Within HSE06, Ti3VO8 (Immm) is found to have a heat of formation of -3.03 eV/atom.

NiZrO3 (R-3) (with the lattice vectors of NiTiO3) was studied in HSE06, where its net magnetic moment μ equals 0.40 μB/atom.